Computed values

Crystal	Space group	Case	Theory	Remark	Change in distance of the outermost Ba atoms from the slab midplane on relaxation [Å]
(1 0 0)-oriented tetragonal Ba3CrO5 surface	#140	outermost layer Ba, subsurface 2 O	r2SCAN+U	The ionisation energy lies outside the usual range, so it may be wrong	-0.35